DFT results

rev-vdW-DF2 gives ordered Sn₀.₂₅Ge₀.₇₅Se [#6] (-1.5% equibiaxial strain in (001)) (remark: doubtful: the gap is so narrow that the bands may be inverted) an average electron effective mass of 0.21 m_e.
PBE+U predicts that FeK₂LiO₃ [#67] has a largest local spin magnetic moment μ_spin of 4.090 Bohr magnetons.